Simulation summary

With HSE06 ΔSCF on r2SCAN+rVV10 geometries, we obtain for a surface O atom (bonded to 2 Hf, and to Al of the adsorbate; level with the adsorbate-free surface's top heavy atom) beside intact adsorbed AlMe3 on bare monoclinic HfO2(-111) (coverage 0.76 per nm²) (remark: its lab check passed, but had no case like this) an O 1s BE (vs. E_vac of the adsorbate-free surface, one-point calibration to experiment) of 535.08 eV and a ΔEB(O 1s) relative to the substrate line of -0.40 eV.